Simulation summary

ScAl3C3 (scandium aluminum carbide) [Pnma, #62] / r2SCAN's harmonic phonons / zero-point correction to Eg from r2SCAN phonons, excluding lattice expansion: -96 meV / band gap renormalization at room temperature (fixed lattice, r2SCAN phonons): -89 meV